With DFT (PBEsol), we obtain for delafossite copper indium oxide (R-3m) an electron effective mass m* of 0.49 m0.